Simulation summary

At the r²SCAN+rVV10 shifted to the HSE06 gap level, CsCdPuS₃ in Cmcm, no. 63 shows a theoretical absorption onset energy minus bandgap of 0.57 eV, a threshold energy for direct absorption of 10 per micrometer of 3.34 eV, an α at 589 nm (direct transitions only) of 0.00 per μm and an ideal solar conversion efficiency of a 0.5 micron thick PV cell without phonon-assisted absorption of 4.8 %.
According to r²SCAN+rVV10 shifted to the HSE06 gap, Ba4AsPCl2 in P2/m has a theoretical absorption onset energy minus bandgap of 0.05 eV, a threshold energy for direct absorption of 10 per micrometer of 2.46 eV, an α at 589 nm (direct transitions only) of 7.6 per μm and an ideal solar conversion efficiency of a 0.5 micron thick PV cell without phonon-assisted absorption of 27.1 %.